hybrid DFT (HSE06) predicts that an Au_Ga center in monoclinic Ga2O3 (charge -1, spin 1/2, on the Ga site with 6 O at a mean 2.00 Å, about C1 symmetry, nucleus: O with 3 Ga at 1.85 to 2.08 Å and 1 Au at 2.17 Å, 2.17 Å from the atom with the most spin) has a spin-up minus spin-down p occupation in the atom's PAW sphere of 0.087 electrons.
hybrid DFT (HSE06) gives the Va_O-Ga_Al complex in corundum (Al2O3) (charge -1, spin 1/2, about C1 symmetry, nucleus: O with 3 Al at 1.82 to 1.91 Å and 1 Ga at 2.18 Å, 2.18 Å from the atom with the most spin) a spin-up minus spin-down p occupation in the atom's PAW sphere of 0.015 electrons.